Co2NiSi3 (P-3m1), (10-10) surface, 13.5 Å film | r²SCAN+rVV10 | surface energy 1.6 J/m2
YRhPtSi2 (Cmme), Ca substituting for Y, 1 in 6 | PBEsol | density of states within about 0.4 eV of the Fermi level 0.349 states/eV per atom
Co2SiGe (Cm) | BEEF-vdW | volume 13 Å³/atom
Zr3MoAl2N2 (P3m1), (11-20) surface, 7.9 Å film | r²SCAN+D3(BJ)-ATM | work function 3.2 eV
Lu2SiCl2 (C2/m) | r²SCAN+D3(BJ) | volume 24 Å³/atom
Ag3Cu7 (Pmmm), (110) surface, 6.1 Å film | PBEsol (remark: doubtful: the cells may differ in a second way, such as a distortion that only some of them made, so their differences needn't come from the stated change) | work function 4.7 eV
Ga7PSb6 (P1), neutral Sb vacancy (V_Sb) (site 1 of 6), cell size N_atoms = 28 | r2SCAN | mean outward shift of the defect site's first shell of neighbours -0.246 Å | largest shift of a host atom 0.774 Å
CdSn4Se5 (110) (I4/m), 13.2 Å thick film | PBEsol | surface energy 0.3 J/m2